Calculations on Co4HfSc (space group F-43m) with r2SCAN, quasi-harmonic to first order yield a mean linear thermal expansion coefficient at room temperature from r2SCAN of 11.5 ppm/°C, a mean α_L (r²SCAN, 300–1000 K) of 12.4 ppm/°C, a mode-averaged Grüneisen parameter at room temperature calculated with the r²SCAN functional of 1.88 and an isochoric temperature derivative of pressure at room temperature from r2SCAN of 5.41 MPa/K. With r2SCAN, we obtain for Y2Zr2O7 (space group Ama2) an ε_∞ (r2SCAN) of 4.37. With r2SCAN, we obtain for TaNb2O6 (space group P42/mnm) a G-modulus of 106 GPa and an E-modulus of 277 GPa. Calculations on Gd3O7Ru (space group Cmc2_1) with r2SCAN yield a volumetric mass density of 7.84 g/cc, a decomposition energy (negative if stable) of -9 meV/atom and an E_coh of 6.44 eV/atom.